With r²SCAN ΔSCF on r²SCAN+rVV10 geometries, we obtain for a surface In atom (bonded to 3 P, and to O of the adsorbate; 0.5 Å below the adsorbate-free surface's top heavy atom) beside intact adsorbed acetic acid on bare InP (110) substrate (adsorption density 0.68 nm⁻²) (remark: its lab check passed, but had no case like this) a binding energy offset of the indium 3d5/2 photoemission peak from the substrate's own peak of 0.10 eV, an In 3d5/2 BE shift from the substrate line (initial-state part only) of -0.18 eV and a core-hole screening contribution to the In 3d5/2 BE shift relative to the substrate signal of 0.28 eV.
With PBEsol ΔSCF on r²SCAN+rVV10 geometries, we obtain for a surface In atom (bonded to 5 O; 0.9 Å below the surface's top heavy atom; one of 12 alike) of clean In<sub>2</sub>O<sub>3</sub>(111) (bixbyite, space group Ia-3) a binding energy offset of the indium 3d5/2 photoemission peak from the substrate's own peak of 0.20 eV.
With PBEsol ΔSCF on r²SCAN+rVV10 geometries, we obtain for a surface In atom (bonded to 4 O, and to Cl of the adsorbate; 1.1 Å below the adsorbate-free surface's top heavy atom) beside intact adsorbed AlCl3 on clean surface of InGaZnO<sub>4</sub> in the amorphous phase (adsorption density 0.86 nm⁻²) (remark: its lab check passed, but had no case like this; one small patch, and a learned potential made the glass) a binding energy offset of the indium 3d5/2 photoemission peak from the substrate's own peak of 0.18 eV.
Calculations on an In atom (in CH4InO; bonded to O and C, and to 2 O of the surface) of the adsorbed product of the step O-InMe2* + H2O → O-InMe(OH)* + CH4 (earlier: InMe3 binds at O-H and loses Me as CH4) on α-cristobalite SiO2(101) with 4.9 single silanols per nm² (coverage 0.61 per nm²) with r²SCAN ΔSCF on r²SCAN+rVV10 geometries (remark: not checked against measurements; the product may have lower forms) yield an In 3d5/2 core-level shift vs. In bonded to 3 C in gas-phase TMIn of 0.59 eV, an initial-state part of the In 3d5/2 shift (relative to In bonded to 3 C in gaseous InMe3) of 1.01 eV and a final-state (screening) part of the In 3d5/2 shift (relative to In bonded to 3 C in gaseous InMe3) of -0.42 eV.
Calculations on an In atom (in C2H6In; bonded to 2 C, and to 2 F of the surface) of reacted InMe3 (split into C2H6In (on F) and CH3 (on Al)) on F/a-Al<sub>2</sub>O<sub>3</sub> at 7.2 F atoms nm⁻² (adsorption density 0.90 nm⁻²) with HSE06 ΔSCF on r²SCAN+rVV10 geometries (remark: not checked against measurements; one small patch, and a learned potential made the glass; the surface is metastable, as it has a lower form; other products may be lower) yield an In 3d5/2 core-level shift vs. In bonded to 3 C in gas-phase TMIn of 1.96 eV.